Computed values

Cd2MgBa3O6 (C2, no. 5) / WC (remark: doubtful) / harmonic mean of the directional hole effective masses: 5.150 m0
Ti4MoCu3 (P4mm) / DFT (r2SCAN) / lowest ω_opt(Γ) (< 0 if imaginary): 69.41 cm-1
Zn6SeTe5 (R3, no. 146) / vdW-DF3-opt2 / harmonic mean of the directional hole effective masses: 0.212 m0
Mo2VHf2 (R-3m, no. 166) / PET-MAD-S 1.6 (machine-learned potential) / formation energy per atom: 0.01 eV/atom
Pb5STe4 (C2/m) / optB88-vdW / atomic volume: 34.7 Å³/atom
ZnMg4Se5 (R3m, no. 160), at p = 3 GPa / DFT (r2SCAN) / lowest ω_opt(Γ) (< 0 if imaginary): 31.59 cm-1 / orientationally averaged electronic relative permittivity ε_r,∞: 4.640 / orientationally averaged refractive index in the long-wavelength limit: 2.154 / double refraction (n_e − n_o): -0.030
AgSrI6 (P-1, no. 2) / DFT (LDA) (remark: doubtful: it relaxed to a cell whose proportions differ from the given one's by over 8%) / atomic volume: 37.0 Å³/atom
Zr2Hg3Cs2S8 (P-1, no. 2) / MACE-MPA-0 (machine-learned potential) / lowest ω_opt(Γ) (< 0 if imaginary): 23.47 cm-1